Calculated properties

- YAl3N4 (Cm), Pt on Al's site, an ordered alloy, on the 2a site with 4 N neighbours at a mean 1.95 Å, in the growth that favours it most, with chemical potentials relative to the elements of -0.45 eV for Pt and -2.23 eV for Al: r²SCAN with HSE06 band edges (remark: the host itself is unstable; the chemical potentials are unsure; an unsure finite-size correction; not checked against measurements) formation energy with Fermi level at valence band top (charge +3) 1.44 eV
- GaAlSb2 (P-4m2), Te on Sb's site, an ordered alloy, in the growth that favours it most, with chemical potentials relative to the elements of -0.84 eV for Te and -0.41 eV for Sb: r²SCAN+rVV10 with HSE06 band edges + a hydrogenic model with r²SCAN's band mass (remark: not checked against measurements) formation energy with Fermi level at valence band top (charge 0) 0.86 eV